Calculated properties

r2SCAN gives orthorhombic Ag3 Ga5 [Imm2] an Ag 4d contribution to N(E_F) in states per eV per Ag atom of 0.056, a Ga 4s contribution to N(E_F) in states per eV per Ga atom of 0.11 and a Ga 4p contribution to N(E_F) in states per eV per Ga atom of 0.30. r²SCAN+rVV10 predicts that orthorhombic Cs2 Cu2 Nb1 Te4 [C222] has a Cu 3d contribution to N(E_F) in states per eV per Cu atom of 0.049, a Nb 4d contribution to N(E_F) in states per eV per Nb atom of 1.07, a Te 5s contribution to N(E_F) in states per eV per Te atom of 0.006 and a Te 5p contribution to N(E_F) in states per eV per Te atom of 0.16.